Computed values

Crystal, System, Theory, Remark, "Solute segregation energy at the fracture surface, lowest-energy site of both surfaces, relative to a substitutional site in bulk Ti (negative means attraction to the surface) [eV]"
cadmium impurity at the (112̄1)[11̄00] symmetric tilt boundary in hexagonal close-packed titanium, 0.74 nm² per solute atom, r²SCAN, not checked against measurements; the host has moments that may be an artifact, -1.17